First-principles data

rev-vdW-DF2//r²SCAN+rVV10 predicts that MeSO3H adsorbed on amorphous Si3N4 with 4.3 NH2 and 4.3 NH per nm² (molecular adsorption, coverage 0.86 nm⁻²) (remark: not checked against measurements; one small patch, and a learned potential made the glass; the surface is metastable, as it has a lower form; at best metastable, as a reacted form is lower in r2SCAN+rVV10) has an adsorption energy (negative if bound) of -0.58 eV.

r²SCAN-D4//PBE0-D3(BJ) predicts that the gas-phase reaction Si3H8 → SiH(SiH3)2 + H has a bond dissociation enthalpy at 298 K of 343.6 kJ/mol.

GGA-PBEsol gives polar orthorhombic (Pca21) Hf0.5Zr0.5O2 with Sn on 6.25% of the cation sites ((111) film at 0% biaxial strain, one quasi-random Hf15Zr15Sn2O64 cell, single domain, axis 1 the long one and 3 along the polarization as counted from fluorite) (remark: not checked against measurements) an elastic constant C44 of 86 GPa, an elastic constant C55 of 82 GPa and an elastic constant C66 of 124 GPa.

HSE06 hybrid DFT predicts that polar orthorhombic (Pca21) ZrO2 with Y on 12.5% of the cation sites and Ta on 12.5% of the cation sites (fully relaxed Zr24Y4Ta4O64 supercell, one special quasi-random structure) (remark: not checked against measurements) has a Hill bulk modulus of 180 GPa and a Hill shear modulus of 99 GPa.

r²SCAN + a Boltzmann size-effect model gives PdIn in Pm-3m ((001) top surface, current in that plane and perpendicular to [100], single crystal with fully diffuse surfaces) (remark: not checked against measurements; its bulk resistivity comes from a calculation that missed its lab check) a square-wire resistivity at 295 K (5 nm wide) of 29.5 μΩ cm, a square-wire resistivity at 295 K (10 nm wide) of 20.1 μΩ cm and a square-wire resistivity at 295 K (20 nm wide) of 15.2 μΩ cm.

r2SCAN meta-GGA predicts that the complex formed by an oxygen interstitial and a carbon substitutional on aluminum in alpha-Al2O3 in R-3c, no. 167 (charge +2, C1 symmetry, local vibrational mode: the highest of 5) (remark: its lab check passed, but had no case like this) has a harmonic wavenumber of 1151 cm-1, a harmonic wavenumber (¹³C in place of ¹²C at the defect's C) of 1119 cm-1, a harmonic wavenumber (¹⁸O in place of ¹⁶O at the defect's O) of 1150 cm-1 and a harmonic wavenumber (¹⁸O in place of ¹⁶O at an O 1.37 Å from the defect's C) of 1144 cm-1.

r²SCAN+rVV10//rev-vdW-DF2 predicts that the reaction NH2* + O* → NH* + OH* on N-terminated ε-TaN(10-11) (remark: not checked against measurements) has a reaction energy (each species adsorbed separately) of 0.48 eV.

a mean-field microkinetic model on optB88-vdW//rev-vdW-DF2 (worse than guessing on published processes) gives Ru deposition on an Ru(10-15) substrate by thermal ALD with sequential exposures to Ru(MeNC(Me)NMe)2(CO)2 and B2H6 (doses: 10 Pa for 2 s then 100 Pa for 10 s, with 5 s purges, Me-amd: N,N'-dimethylacetamidinate) (remark: this model missed its lab check; every site acts as a step edge in the model; the precursor already loosens a ligand as it lands; the model has no sink for the precursor's carbon, so any that stays limits growth; saturation is unsure, as dense layers rebuild the surface; no growth of Ru, with solid B favoured; that may be false, as this functional puts deposition too far uphill) a net Ru growth per cycle (300 °C) of 0.12 atoms/nm².

ωB97M-V//r²SCAN+rVV10 predicts that octafluorocyclobutane adsorbed on bare Ge(100), with buckled dimers (p(2×2)) (molecular adsorption, coverage 0.78 nm⁻²) (remark: the same calculation in r2SCAN+rVV10 missed its lab check) has an adsorption energy (negative if bound) of -0.46 eV.

optB88-vdW//r²SCAN+rVV10 predicts that the reaction WF6 → WF5* + F* at a full inhibitor layer of aniline (bound by aniline → C6H6N* + ½ H2; 4.5 per nm²) on bare TiN(100) (1.78 nm² cell) (remark: not checked against measurements; from a constrained structure, not a true saddle; the top may be a constrained point on the way into the layer) has a transition-state energy (relative to the separated reactants) of 0.72 eV and a shift of the transition-state energy by the inhibitor (inhibited less uninhibited surface, each at its best site) of 3.37 eV.

HSE06 on r²SCAN geometries gives an O atom (bonded to 3 In and 1 Zn; 3.37 Å from the defect) at interstitial H (charge -1; as H on metal; nearest metals Zn at 1.6 Å, Ga at 2.0 Å, Zn at 3.0 Å, Zn at 3.1 Å and In at 3.2 Å) in amorphous InGaZnO4 of low density (5.53 g/cm³) (remark: such values missed their lab check; a learned potential made the glass; usually not the lowest form at this charge) a quadrupole coupling C_Q of ¹⁷O of -2.10 MHz.

ωB97M(2)//PBE0-D3(BJ) predicts that the gas-phase reaction V(NEtMe)4 + NH3 → V(NH2)(NEtMe)3 + HNEtMe (remark: not checked against measurements) has a reaction enthalpy at 298 K of 19.9 kJ/mol.

r2SCAN meta-GGA predicts that Ti2AlN in P63/mmc has a lattice constant a of 2.977 Å and a lattice constant c of 13.621 Å. Experiment gives it a = 2.99, c = 13.61 Å.

PBEsol ΔSCF on r²SCAN+rVV10 geometries predicts that a surface Mo atom (bonded to H, 2 O and 10 Mo, and to As of the adsorbate; 1.0 Å below the adsorbate-free surface's top heavy atom) beside reacted AsH3 (split into AsH (on Mo) and 2 × H (on Mo)) on half-monolayer (2×1) phase of O in triply coordinated sites on Mo(110) (adsorption density 0.89 nm⁻²) (remark: its lab check passed, but had no case like this; other products may be lower) has a core-level Mo 3d5/2 binding energy (from the Fermi level, calibrated to one measured line) of 228.30 eV and a core-level Mo 3d5/2 binding-energy shift (relative to the substrate's own line) of 0.40 eV.

r²SCAN+rVV10 predicts that monoclinic Hf0.5Zr0.5O2, space group P21/c, with In on 6.25% and Ta on 6.25% of cation sites (fully relaxed Hf14Zr14In2Ta2O64 supercell, one special quasi-random structure) (remark: not checked against measurements) has a mean optical permittivity of 4.77.

r²SCAN with HSE06 band edges predicts that Pb on Hf's site in monoclinic HfO2 in P21/c has a zero phonon line (hole capture at charge -2) of 2.97 eV, a relaxation energy (hole capture at charge -2) of 0.81 eV, a mean phonon energy (hole capture at charge -2) of 65 meV, a lower bound on the Huang Rhys factor (hole capture at charge -2) of 12.5, a classical barrier to nonradiative capture (hole capture at charge -2) of 1.46 eV and an emission width at 300 K (hole capture at charge -2) of 0.58 eV.

r²SCAN-D4/SMD//B3LYP-D4 with no outer waters gives the aqueous conversion of [Sc(NH3)(H2O)7]³⁺ (square antiprismatic, singlet) to [Sc(NH3)(H2O)5]³⁺ (octahedral, singlet) (atom balance closed with H2O(liq)) (remark: not checked against measurements) a standard Gibbs energy change at 25 °C of -0.2 kJ/mol.

rev-vdW-DF2 gives the TiSi(210) surface reaction SiBr2Cl* → SiBr2* + Cl* (Si-terminated slab, cell edges b < c < a) a Cl-Si distance in the transition state (breaking bond) of 2.85 Å, a magnitude of the transition state's imaginary frequency (rigid slab) of 103 cm-1, a net Bader charge on the adsorbate in the transition state of -0.87 e and a zero-point correction to the forward barrier of -0.01 eV.

harmonic transition-state theory on rev-vdW-DF2 predicts that the surface dissociation step AlFI* + * → AlI* + F* on Al/Co-terminated CoAl(110) (remark: this method missed its lab check on barriers) has a log10 of the backward rate constant in s⁻¹ (300 °C, per site at unit coverages) of 11.7.

ωB97M-V/SMD//B3LYP-D4 with 12 explicit outer waters gives the reaction [Y(H2O)8]³⁺ + SO4²⁻ ⇌ [Y(SO4)(H2O)7]⁺ + H2O in aqueous solution (ligand, in any protonation state: sulfate) (remark: this method missed its lab check; the method's mean absolute error on like measurements is 1.8 log units) a log10 of the binding constant at 25 °C of 5.3 and a standard Gibbs energy of reaction at 25 °C of -30.1 kJ/mol.

transition-state theory on r²SCAN+rVV10 gives H2O adsorbed on a full inhibitor layer of 3-hexyne (bound by hexyne + H* → C6H11*; 3.0 per nm²) on monoclinic ZrO2(-111), hydroxylated (4.5 bridging OH per nm²) (1.33 nm² supercell, gas pressure 10 Pa) (remark: this method missed its lab check on layers' densities and losses) a log10 of the equilibrium fractional coverage by the intact molecule, ignoring reactions (250 °C) of -1.1.

LAK + Boltzmann transport with a constant mean free path predicts that LuPdSn in P-62m (r2SCAN structure) (remark: the same calculation in r2SCAN missed its lab check; so anisotropic that a polycrystal's value can lie far from the mean) has an ordinary weak-field Hall coefficient at 295 K (negative if electron-like) (field along a) of 1.33 ×10⁻¹⁰ m³/C, an ordinary weak-field Hall coefficient at 295 K (negative if electron-like) (field along c) of 25.0 ×10⁻¹⁰ m³/C and an ordinary weak-field Hall coefficient at 295 K (negative if electron-like) (averaged over directions) of 9.21 ×10⁻¹⁰ m³/C.

r²SCAN with HSE06 band edges gives nitrogen in an interstitial position in zinc-blende SiC (remark: a lower state may be missing; such peaks were too low in GaN) an emission peak if radiative (hole capture at charge 0) of 0.84 eV.

r2SCAN meta-GGA predicts that Si-doped Σ9 (114)[1-10] symmetric tilt grain boundary of fcc Rh (solute on the most highly compressed Rh site, 1.23 nm² of boundary per solute atom) (remark: this method missed its lab check) has a segregation energy from a substitutional site in bulk Rh (negative if bound) of -0.32 eV.